Simulation summary

We ran DFT-r2SCAN on GdScCu₄ (No. 11) (remark: doubtful: it includes the strain energy of another functional's geometry) and found that its energy relative to the Pmna order is -0.742 meV/atom.